1. KC4N3 in R-3c: r2SCAN, quasi-harmonic to first order r²SCAN orientation-averaged coefficient of linear thermal expansion at 300 K 62.4 10⁻⁶/K, mode-averaged Grüneisen parameter at 300 K calculated with the r²SCAN functional 0.94
2. F6 Na1 Rb2 Y1 in I4/m: r2SCAN+rVV10, quasi-harmonic to first order r²SCAN orientation-averaged coefficient of linear thermal expansion at 300 K 28.4 10⁻⁶/K, mode-averaged Grüneisen parameter at 300 K calculated with the r²SCAN functional 1.62
3. filled skutterudite ThFe4P12: r2SCAN, quasi-harmonic to first order r²SCAN orientation-averaged coefficient of linear thermal expansion at 300 K 7.0 10⁻⁶/K, average linear thermal expansion coefficient from 300 to 1000 K calculated with r2SCAN 8.0 10⁻⁶/K, mode-averaged Grüneisen parameter at 300 K calculated with the r²SCAN functional 1.43, r2SCAN thermal pressure coefficient at 300 K 3.50 MPa/K
4. Cu2 Ge1 Li1 in Fm-3m: r2SCAN, quasi-harmonic to first order r²SCAN orientation-averaged coefficient of linear thermal expansion at 300 K 23.3 10⁻⁶/K, mode-averaged Grüneisen parameter at 300 K calculated with the r²SCAN functional 2.27, r2SCAN thermal pressure coefficient at 300 K 6.89 MPa/K